DFT results

CdSe(10-10) (P63mc) covered by HfSiS(001) (P4/nmm) by r²SCAN+rVV10 => shortest distance across 2.95 Å, interface dipole -0.14 eV
P63/mmc La(0001) on P63/mmc BaAgP(10-10) by r²SCAN+rVV10 => shortest distance across 2.97 Å, interface dipole -0.02 eV
P6/mmm TiB2(0001) on P42/nmc HfO2(001) by r²SCAN+rVV10 => shortest distance across 2.06 Å, interface dipole 1.07 eV
TaVO5(010) (Pnma) covered by NiAl(111) (Pm-3m) by r²SCAN+rVV10 => shortest distance across 1.75 Å, interface dipole -1.90 eV
ZnS(110) (F-43m) covered by Tc(10-11) (P63/mmc) by r²SCAN+rVV10 => shortest distance across 2.29 Å, interface dipole 0.71 eV
CdSnP2(100) (I-42d) covered by Cd(10-10) (P63/mmc) by r²SCAN+rVV10 => shortest distance across 2.53 Å, interface dipole -0.56 eV
Pm-3m VRh3(110) on I-42d SiO2(110) by r²SCAN+rVV10 => shortest distance across 1.79 Å
Mg3Nb6O11(01-12) (P-3m1) covered by TaC(100) (Fm-3m) by r²SCAN+rVV10 => shortest distance across 2.04 Å, interface dipole 0.52 eV
R-3m PtCoO2(01-12) on F-43m BeS(110) by r²SCAN+rVV10 => shortest distance across 1.59 Å, interface dipole 0.03 eV
I4/mcm Pt3Ge(112) on R-3m KLaO2(10-14) by r²SCAN+rVV10 => shortest distance across 1.81 Å, interface dipole 2.90 eV
BaSnF6(11-20) (R-3) covered by Pt(111) (Fm-3m) by r²SCAN+rVV10 => shortest distance across 2.50 Å, interface dipole 0.37 eV
YB4(001) (P4/mbm) covered by Ta5B6(010) (Cmmm) by r²SCAN+rVV10 => shortest distance across 1.82 Å
Zr2N2S(0001) (P63/mmc) covered by NiSi(111) (Pnma) by r²SCAN+rVV10 => shortest distance across 1.83 Å, interface dipole 0.26 eV
I4/mcm Mo2B(001) on Pnma La2TiO5(100) by r²SCAN+rVV10 => shortest distance across 2.03 Å, interface dipole 2.36 eV
Y2S3(10-1) (P21/m) covered by MnPt(110) (P4/mmm) by r²SCAN+rVV10 => shortest distance across 2.34 Å, interface dipole 0.55 eV
BaO(100) (Fm-3m) covered by FePt(001) (P4/mmm) by r²SCAN+rVV10 => shortest distance across 1.98 Å, interface dipole 3.48 eV
HgCdTe2(100) (P-4m2) [zincblende (110)] covered by TiSi(001) (Pnma) by r²SCAN+rVV10 => shortest distance across 2.66 Å, interface dipole -0.39 eV
B6O(01-12) (R-3m) covered by TiGa3(112) (I4/mmm) by r²SCAN+rVV10 => shortest distance across 2.03 Å, interface dipole -0.64 eV
Al2Ge2O7(100) (C2/c) covered by NiSi(111) (Pnma) by r²SCAN+rVV10 => shortest distance across 1.63 Å, interface dipole -1.65 eV
AgGaS2(103) (I-42d) covered by HfSiS(001) (P4/nmm) by r²SCAN+rVV10 => shortest distance across 2.35 Å, interface dipole -0.43 eV
BN(110) (F-43m) covered by Ir2P(110) (Fm-3m) by r²SCAN+rVV10 => shortest distance across 1.89 Å, interface dipole -0.26 eV
Co3O4(100) (Fd-3m) covered by TaIr3(100) (Pm-3m) by r²SCAN+rVV10 => shortest distance across 1.88 Å, interface dipole -0.68 eV
PbTiO3(100) (P4mm) covered by FeAl3Si2(110) (Pbcn) by r²SCAN+rVV10 => shortest distance across 1.76 Å, interface dipole 0.93 eV
TiO2(110) (P42/mnm) covered by PtIn2(110) (Fm-3m) by r²SCAN+rVV10 => shortest distance across 2.33 Å, interface dipole -0.67 eV